compound; space group; system; method; remark; result
Br4 Cs2 F2 Ge1 Sn1; Pm; -; DFT (r2SCAN); doubtful; hole eff. mass (directional harmonic avg.) 1.424 m₀
As3 Cs2 K2 Mg4 Sb1; I4mm; -1.5% biaxial strain parallel to (001); mBEEF; -; "strain energy E_s 2.579 meV/atom; avg. in-plane stress (+ = tension) -0.870 GPa"
HfScIn; P4/nmm; -; hybrid DFT (HSE06); -; volume per atom 24 Å³/atom
Ba2 F1 N2; C2/c; -2% biaxial strain parallel to (001); DFT (r2SCAN); -; softest optical mode frequency at q = 0 (negative if unstable) 70.74 cm^-1
Pb7 S2 Se2 Te3; R-3m; -; DFT (r2SCAN); doubtful; effective mass of electrons 0.16 m₀
Be4 Se1 Te3; Amm2; -; DFT-PBEsol; -; calculated energy gap 1.7 eV
As3 Bi1 Ga4; Amm2; -; PET-OMAD-S (machine-learned potential); -; volume per atom 25 Å³/atom
Sr2CaIn2As4; C2/m; -; hybrid DFT (HSE06); -; calculated energy gap 0.9 eV
Si5 Sn1; I-4m2; +1.2% strain applied along the [110] axis; DFT-PBEsol; -; volume per atom 22 Å³/atom
Au1 Ge1 Li1 S2 Se2 Sr1; P1; -; hybrid DFT (HSE06); -; calculated energy gap 1.8 eV
Fe6 Ge2 Si1; P-62m; -; MACE-MPA-0 (machine-learned potential); -; bulk modulus K 161 GPa
Co6 Pd1 Rh3; Amm2; -; DFT (r2SCAN); doubtful: it includes the strain energy of another functional's geometry; ΔE_mix vs. I4/mmm Rh2Co3 and I4/mmm Pd2Co3 11.41 meV/atom